Simulation summary

Q: What does r2SCAN on HSE06 geometries give for a Tc substitutional on Hf in baddeleyite-type HfO₂ (charge +1, spin 1, about C1 symmetry, nucleus: Hf with 7 O at 2.03 to 2.24 Å, 3.41 Å from the atom with the most spin)?
A: The net spin on the atom (in its Voronoi cell) is 0.004 electrons.

Q: What does r2SCAN on HSE06 geometries give for a Mg substitutional on Si complexed with a vanadium substitutional on Si in 4H-SiC (4H polytype, charge +1, spin 1, on the hexagonal site of Si and the quasi-cubic site of Si, about Cs symmetry, nucleus: C with 4 Si at 1.88 to 1.90 Å, 2.9 Å from the atom with the most spin, mean of 2 alike)?
A: The net spin on the atom (in its Voronoi cell) is 0.060 electrons.